formula & case & functional & remark & isotropic ⁶⁹Ga hyperfine coupling a [MHz] & axial ⁶⁹Ga hyperfine coupling b (A∥ = a + 2b) [MHz] \\
\hline
gallium nitride & Mn–Mg defect pair (Mn$_{\mathrm{Ga}}$–Mg$_{\mathrm{Ga}}$), charge +1, spin 1, about Cs symmetry, nucleus: Ga with 4 N at 1.92 to 2.04 Å, 3.2 Å from the atom with the most spin, mean of 2 alike & PBEsol on HSE06 geometries & the isotropic part lacks core polarization & 27.4 & 2.50 \\